When the (001) surface of Ru5GaAl7 [I4mm] is calculated with r²SCAN, the specific surface energy is 1.4 J/m². When a ScZrRh2SbTe(111) slab [P-4m2, no. 115] is calculated with r²SCAN+rVV10 (remark: may be polar), the specific surface energy is 1.8 J/m².